DFT results

Crystal, Case, Theory, Remark, Nuclear quadrupole coupling constant C_Q of ¹⁷O [MHz], η_Q
melt-quenched amorphous InGaZnO4 (quench rate 270 K/ps), "O atom (bonded to 4 Zn; 3.07 Å from the defect) at interstitial H (charge -1; as H on metal; nearest metals Zn at 1.6 Å, Zn at 2.0 Å, In at 2.7 Å, Ga at 2.8 Å and Zn at 3.1 Å)", r²SCAN, such values missed their lab check; a learned potential made the glass; usually not the lowest form at this charge; includes a lasting rearrangement of the glass, -2.64, 0.58